First-principles data

Task: estimate the PBE result for Ga4SbP3 (space group No. 215).
Answer: theoretical band gap 0.43 eV